DFT results

Compound	Symmetry	Theory	Net magnetic moment [μB per atom]
FeOCl·4H2O	P4/m	r2SCAN+rVV10	0.00
Sr2Pt2In	C2/c	PBE	0.00
CsBa2Tl	Fm-3m	r2SCAN	0.00
ordered GeNI0.5Cl0.5	Pc	rev-vdW-DF2	0.00